Computed values

adlayer of dmbd on Ru(0001), 1.02 nm² cell, dmbd: 2,3-dimethylbutadiene by r2SCAN+rVV10//rev-vdW-DF2 (remark: not checked against measurements; a forced packing, past saturation) → ΔE_ads per adsorbate (mean, 3.9 nm^-2, negative = exothermic) -1.11 eV